DFT results

Compound	Space group	Theory	Remark	Energy of mixing from Mo3ReS5Se3 and Mo3ReS5Te3 in the Pm structure [meV/atom]
ReMo3S5Te2Se	Pm	r2SCAN	doubtful: it includes the strain energy of another functional's geometry	-7.410